At the LAK on r2SCAN geometries level, a Ga atom (neighbours O at 1.83, 1.83, 1.84 and 1.85 Å; nearest metal Ga at 3.03 Å; 2.19 Å from the defect) at an O vacancy (charge +2; the missing O was bonded to 3 Ga; nearest metals Ga at 2.0 Å, Ga at 2.2 Å, Ga at 2.2 Å, Ga at 3.1 Å and Ga at 3.6 Å) in amorphous Ga-Zn-O with Ga:Zn = 5:1 (remark: such values missed their lab check; a learned potential made the glass) shows a C_Q (e²qQ/h) of ⁷¹Ga of 19.7 MHz and an asymmetry parameter η of the electric field gradient tensor of 0.25. According to HSE06 on r2SCAN geometries, a Ga atom (bonded to 5 O; 2.45 Å from the defect) at an O vacancy holding two H (charge +2; as one H on metal and a hydroxyl; the missing O was bonded to 1 In, 1 Ga and 2 Zn; nearest metals Zn at 1.9 Å, Zn at 2.0 Å, Ga at 2.2 Å, In at 2.4 Å and Ga at 3.5 Å) in amorphous InGaZnO_x (In/Ga/Zn molar ratio 1/4/1) (remark: such values missed their lab check; a learned potential made the glass; the structure isn't a minimum in HSE06) has a C_Q (e²qQ/h) of ⁷¹Ga of 20.4 MHz. At the LAK on r2SCAN geometries level, a Ga atom (bonded to 4 O; 3.40 Å from the defect) at interstitial H (charge -1; as H on metal; nearest metals Ga at 1.6 Å, Zn at 2.1 Å, Ga at 2.9 Å, Zn at 3.0 Å and Zn at 3.3 Å) in amorphous Ga-Zn-O with Ga:Zn = 1:1 (remark: such values missed their lab check; a learned potential made the glass; usually not the lowest form at this charge) shows a C_Q (e²qQ/h) of ⁷¹Ga of 7.9 MHz. At the LAK on r2SCAN geometries level, a Ga atom (bonded to 4 O at 1.85 to 1.91 Å) in amorphous InGaZnO_x (In/Ga/Zn molar ratio 1/3/6) (defect-free, quenched sample 5) (remark: such values missed their lab check; a learned potential made the glass) shows a C_Q (e²qQ/h) of ⁷¹Ga of 14.4 MHz. According to HSE06 on r2SCAN geometries, a Ga atom (bonded to 4 O; 3.77 Å from the defect) at interstitial H (charge -1; as H on metal; nearest metals Ga at 1.5 Å, Ga at 2.5 Å, Ga at 3.0 Å, Ga at 3.1 Å and Ga at 3.3 Å) in amorphous In-Ga oxide (In:Ga = 1:2) (remark: such values missed their lab check; a learned potential made the glass; usually not the lowest form at this charge) has a C_Q (e²qQ/h) of ⁷¹Ga of -28.5 MHz. According to r2SCAN, a Ga atom (bonded to 5 O; 2.21 Å from the defect) at an O vacancy holding one H (charge +1; as H on metal; the missing O was bonded to 3 Ga; nearest metals Ga at 1.7 Å, Ga at 2.1 Å, Ga at 2.2 Å, Ga at 3.4 Å and Ga at 3.6 Å) in amorphous In-Ga oxide (In:Ga = 1:5) (remark: such values missed their lab check; a learned potential made the glass; the structure isn't a minimum in HSE06) has a C_Q (e²qQ/h) of ⁷¹Ga of -19.4 MHz and an asymmetry parameter η of the electric field gradient tensor of 0.62. According to HSE06 on r2SCAN geometries, a Ga atom (with a share of the trapped electrons; neighbours O at 1.88, 1.90 and 1.94 Å; nearest metal Ga at 2.55 Å; 1.68 Å from the defect) at an O vacancy (charge 0; the missing O was bonded to 2 In and 2 Ga; nearest metals Ga at 1.6 Å, Ga at 1.7 Å, In at 2.6 Å, In at 2.8 Å and Ga at 3.4 Å) in amorphous In-Ga-O with In:Ga = 2:1 (remark: such values missed their lab check; a learned potential made the glass; includes a lasting rearrangement of the glass; the sign means little, as η is near 1) has a C_Q (e²qQ/h) of ⁷¹Ga of 18.3 MHz and an asymmetry parameter η of the electric field gradient tensor of 0.99. According to HSE06 on r2SCAN geometries, a Ga atom (bonded to 5 O; 3.95 Å from the defect) at an O vacancy (charge 0; the missing O was bonded to 2 Ga and 1 Zn; nearest metals Ga at 1.4 Å, Zn at 1.7 Å, Ga at 1.8 Å, Zn at 3.3 Å and Ga at 3.5 Å) in amorphous Ga-Zn-O with Ga:Zn = 2:1 (remark: such values missed their lab check; a learned potential made the glass) has a C_Q (e²qQ/h) of ⁷¹Ga of -8.7 MHz. At the HSE06 on r2SCAN geometries level, a Ga atom (bonded to 5 O; 3.89 Å from the defect) at an O vacancy with one H 4.2 Å away (charge -1; as H on metal; the missing O was bonded to 1 In and 3 Zn; the metals nearest to the vacant site are Ga at 1.5 Å, In at 1.8 Å, Zn at 2.5 Å, Zn at 2.6 Å and Zn at 3.3 Å) in amorphous InGaZnO_x (In/Ga/Zn molar ratio 1/1/4) (remark: such values missed their lab check; a learned potential made the glass; metals trap two of the electrons, and in HSE06 such forms are almost never as stable as charge +1) shows a C_Q (e²qQ/h) of ⁷¹Ga of -16.4 MHz. At the LAK on r2SCAN geometries level, a Ga atom (bonded to 4 O; 3.59 Å from the defect) at an O vacancy holding two H (charge +2; as one H on metal and a hydroxyl; the missing O was bonded to 3 Ga; nearest metals Ga at 1.7 Å, Ga at 2.1 Å, Ga at 2.9 Å, Ga at 3.3 Å and Ga at 3.4 Å) in amorphous Ga2O3 (remark: such values missed their lab check; a learned potential made the glass) shows a C_Q (e²qQ/h) of ⁷¹Ga of -12.1 MHz. At the HSE06 on r2SCAN geometries level, a Ga atom (bonded to 4 O; 3.01 Å from the defect) at an O vacancy (charge 0; the missing O was bonded to 3 In; nearest metals In at 1.7 Å, In at 2.0 Å, In at 2.3 Å, Ga at 3.0 Å and Ga at 3.5 Å) in amorphous InGaZnO_x (In/Ga/Zn molar ratio 3/2/1) (remark: such values missed their lab check; a learned potential made the glass) shows a C_Q (e²qQ/h) of ⁷¹Ga of -14.9 MHz. According to LAK on r2SCAN geometries, a Ga atom (bonded to 4 O; 3.21 Å from the defect) at an O vacancy (charge +2; the missing O was bonded to 1 Ga and 2 Zn; nearest metals Zn at 2.0 Å, Ga at 2.0 Å, Zn at 2.2 Å, Ga at 3.2 Å and Zn at 3.2 Å) in amorphous Ga-Zn-O with Ga:Zn = 1:2 (remark: such values missed their lab check; a learned potential made the glass; includes a lasting rearrangement of the glass) has a C_Q (e²qQ/h) of ⁷¹Ga of 16.3 MHz.